When Mg$_{2}$Sc$_{2}$Cu$_{3}$ (No. 166) is calculated with HSE12, the density of states within about 0.2 eV of the Fermi energy is 0.385 states/eV per atom.
We ran DFT-HSE06 on CaZnAsN (P4/nmm) and found that its density of states within about 0.2 eV of the Fermi energy is 0.092 states/eV per atom.
We ran LDA+SOC on ScCuIn (No. 216) and found that its density of states within about 0.2 eV of the Fermi energy is 1.184 states/eV per atom and its Fermi-surface average of v$_{F}$ is 2.633 10⁵ m/s.
When Co$_{2}$Fe$_{3}$ (No. 12) (-1.2% (001) biaxial strain) is calculated with N12, the density of states within about 0.2 eV of the Fermi energy is 0.896 states/eV per atom, the spin polarization P close to the Fermi level is -58.95 %, the largest local magnetic moment (spin contribution) is 2.486 μB, the strain energy E$_{s}$ is 4.252 meV per atom and the average in-plane stress (tensile positive) is -4.885 GPa.
We ran BEEF-vdW on Si$_{3}$Se$_{4}$ (No. 12) and found that its density of states within about 0.2 eV of the Fermi energy is 0.296 states/eV per atom.
We ran SCAN on BaSbSi (No. 187) (lattice fixed to that of BaGeSi) and found that its density of states within about 0.2 eV of the Fermi energy is 0.440 states/eV per atom.
We ran DFT (LDA) on SrZn$_{2}$ (No. 129) and found that its density of states within about 0.2 eV of the Fermi energy is 0.719 states/eV per atom.
We ran DFT-HSE06 on NiB (Cmcm) and found that its density of states within about 0.2 eV of the Fermi energy is 0.191 states/eV per atom and its Fermi-surface average of v$_{F}$ is 6.875 10⁵ m/s.
We ran optB88-vdW on LaPtIn3 (I4mm) (+2% biaxial strain in the (001) plane) and found that its density of states within about 0.2 eV of the Fermi energy is 0.500 states/eV per atom, its strain energy E$_{s}$ is 1.825 meV per atom and its average in-plane stress (tensile positive) is 0.156 GPa.
When Al$_{5}$N$_{2}$P$_{2}$As (No. 160) is calculated with r2SCAN+SOC, the density of states within about 0.2 eV of the Fermi energy is 0.026 states/eV per atom.
When Sr2NiCu (R3m) is calculated with DFT (LDA), the density of states within about 0.2 eV of the Fermi energy is 0.742 states/eV per atom.
We ran DFT (LDA) on AgGa$_{3}$ (No. 123) and found that its density of states within about 0.2 eV of the Fermi energy is 0.365 states/eV per atom and its Fermi-surface average of v$_{F}$ is 13.19 10⁵ m/s.
We ran DFT-HSE06 on InGa$_{2}$AlN$_{2}$As$_{2}$ (No. 6) (at 4 GPa) and found that its density of states within about 0.2 eV of the Fermi energy is 0.085 states/eV per atom.
We ran PBEsol+SOC on HfAg$_{5}$ (No. 123) (+1% (001) biaxial strain) and found that its density of states within about 0.2 eV of the Fermi energy is 0.557 states/eV per atom.
We ran r2SCAN+SOC on osmium disilicide (No. 123) and found that its density of states within about 0.2 eV of the Fermi energy is 0.191 states/eV per atom.
When CsKHgF6 (P3m1) (on the lattice of CsRbHgF6) is calculated with r2SCAN+rVV10 (remark: doubtful: the average over energy may be far from the value at the Fermi level itself, and can even change the other way), the density of states within about 0.2 eV of the Fermi energy is 1.031 states/eV per atom.